DFT-r2SCAN predicts that La4Ir11 (C2/m) has a magnetic moment of 0.00 μB/atom.

r2SCANh gives NaBi7Sc8(BO3)16 (#148) (remark: the magnetic order is undecided) a magnetic moment of 0.03 μB/atom.

DFT-r2SCAN gives RaAg2SnS4 (#152) a magnetic moment of 0.00 μB/atom.

r2SCAN+rVV10 gives Ca4Zn2Sb2Te3 (P-3m1) a magnetic moment of 0.00 μB/atom.

DFT-r2SCAN gives Ir19Al14Si28 (#139) a magnetic moment of 0.00 μB/atom.

DFT-r2SCAN gives LaZnAsO (#63) a magnetic moment of 0.00 μB/atom.

DFT-r2SCAN predicts that Ir7CuGe8 (#6) has a magnetic moment of 0.00 μB/atom.

HSEsol gives Cu2CdGeTe4 (#121) a magnetic moment of 0.00 μB/atom.

DFT-r2SCAN predicts that Cs2NiO4 (#62) has a magnetic moment of 0.00 μB/atom.

DFT-r2SCAN gives Sr2Y2Sc6In4O3 (#139) a magnetic moment of 0.00 μB/atom.

r2SCAN+U predicts that Ca2Ti5O9 (#2) has a magnetic moment of 0.00 μB/atom.

r2SCANh gives Ca17HgSb6(BO3)6 (#157) a magnetic moment of 0.00 μB/atom.

DFT-r2SCAN gives Ba2RhH6 (#139) a magnetic moment of 0.00 μB/atom.

r2SCAN+U gives Ag2Ru2O7 (#227) a magnetic moment of 0.36 μB/atom.

r2SCAN+U predicts that Li4Mn11O24 (#12) (remark: the magnetic order is undecided) has a magnetic moment of 0.85 μB/atom.

HSE06+D3 gives cesium germanium bromide (#36) a magnetic moment of 0.00 μB/atom.

r2SCAN0 predicts that LiSr15(O2)16 (#5) (remark: the magnetic order is undecided) has a magnetic moment of 0.02 μB/atom.

DFT-r2SCAN predicts that CuSbTe (#8) has a magnetic moment of 0.00 μB/atom.

DFT-r2SCAN predicts that LiYH4 (P21/m) has a magnetic moment of 0.00 μB/atom.

DFT-r2SCAN predicts that Ti4HgCdZn2B7 (P-3m1) has a magnetic moment of 0.00 μB/atom.

r2SCAN+rVV10 gives BaCa7N4 (P21/m) a magnetic moment of 0.00 μB/atom.

r2SCAN+rVV10 gives TlAlF6 (#148) a magnetic moment of 0.00 μB/atom.

DFT (LDA) predicts that Re2B (#70) has a magnetic moment of 0.00 μB/atom.

BEEF-vdW gives Ir3Si (I4/mcm) a magnetic moment of 0.00 μB/atom.

DFT-r2SCAN gives KCoO (#139) a magnetic moment of 0.67 μB/atom.

r2SCAN+rVV10 predicts that Na4Mg2Sn6B9N9Se16 (P-6m2) has a magnetic moment of 0.00 μB/atom.

DFT-PBEsol gives Zr3GaC2Sb (R3m) a magnetic moment of 0.00 μB/atom.

DFT-r2SCAN predicts that chromium borate (#167) has a magnetic moment of 0.00 μB/atom.

DFT-HSE06 predicts that aluminum phosphate-31 has a magnetic moment of 0.00 μB/atom.

r2SCAN0 gives PtSnSi22O48 (#12) a magnetic moment of 0.00 μB/atom.

DFT-r2SCAN gives LiLa2CoO6 (R-3) a magnetic moment of 0.20 μB/atom.

r2SCANh predicts that Bi12In19ReO48 (C2) (remark: the magnetic order is undecided) has a magnetic moment of 0.03 μB/atom.